1T-TiSe2 [P-3m1], +1.5% biaxial strain in the (0001) plane, other dimensions held by DFT (LDA) => density of states N(E) averaged over approximately EF ± 0.2 eV 0.321 states/eV per atom, average electron speed at the Fermi level 3.908 10⁵ m/s, elastic strain energy 4.181 meV per atom, direction-averaged in-plane stress σip (positive for tension) 2.236 GPa
InB5P6 [Cm] by DFT-PBE => ΔHf -0.13 eV/atom
Hf2SnSiO8 [I-4m2], +3% biaxial strain in the (001) plane by PBE0 => calculated band gap 6.07 eV
Pb2CaMoO6 [Fm-3m] by DFT-r2SCAN => ΔHf -2.02 eV/atom